{"formula": "HI adsorbed on Al-terminated θ-CuAl2(001) precovered with 13.7 O per nm²", "case": "1.46 nm² cell", "xc": "r2SCAN+rVV10//rev-vdW-DF2", "remark": "the same calculation in rev-vdW-DF2 missed its lab check on clean surfaces; the surface itself rearranges; the layer rearranges into a lower form than its reference; an adsorbed state may be short-lived; the layer has a lower arrangement that the search missed; may include a further rebuilding of the surface", "adsorption energy (negative if bound) [eV]": -0.02}
{"formula": "dried a-SiO2 with strained, exposed Si sites and 1.4 free OH/nm²", "case": "reaction HfCl4 → HfCl3* + Cl* at a full inhibitor layer of aniline (bound by aniline → C6H6N* + H*; 1.4 per nm²), less one molecule per cell,, 1.45 nm² cell, gas at 10 Pa", "xc": "transition-state theory on optB88-vdW//r2SCAN+rVV10", "remark": "not checked against measurements; one patch of a glass that a learned potential made; the slab has a lower form; with estimated vibrations", "Arrhenius activation energy of the reaction from the adsorbed state (250 °C) [eV]": 0.65, "log10 of the rate constant of the reaction from the adsorbed state in s⁻¹ (250 °C)": 6.8, "log10 of the reverse rate constant in s⁻¹ (250 °C)": -10.5, "log10 of the reaction probability per collision (250 °C)": 0.0}
{"formula": "amorphous HfO2 surface with an OH density of 6.7 nm⁻²", "case": "reaction [C5H7O2]* + Hf(NMe2)4 → NMe2* + [C5H7O2]Hf(NMe2)3* (Hf(NMe2)4 = tetrakis(dimethylamido)hafnium) at a full inhibitor layer of acetylacetone (enol) (bound by Hacac + OH* → C5H7O2* + H2O; 3.3 per nm²), 1.19 nm² cell, gas at 10 Pa", "xc": "transition-state theory on optB88-vdW//r2SCAN+rVV10", "remark": "not checked against measurements; a product has no bond to the surface, and might desorb; from a constrained structure, not a true saddle; one patch of a glass that a learned potential made; with estimated vibrations", "log10 of the net rate per site in s⁻¹, ignoring competing reactions (150 °C)": -20.8, "log10 of the net rate per site in s⁻¹, ignoring competing reactions (250 °C)": -18.1, "log10 of the net rate per site in s⁻¹, ignoring competing reactions (350 °C)": -16.2}
{"formula": "Al2O3 on In0.5Ga0.5As(001) (As-term.)", "case": "added O atom (bonded to 1 H at 0.99 Å, 1 Ga at 1.95 Å and 1 In at 2.25 Å; 4.9 Å into the In0.5Ga0.5As from the interface) at O on As's site with added H (charge 0; 4.4 Å into the In0.5Ga0.5As from the interface) in a stack", "xc": "hybrid DFT (HSE06)", "remark": "one small model of the interface; the alloy is an ordered stand-in", "intrinsic-atomic-orbital (IAO) charge of O (ground state) [e]": -0.74}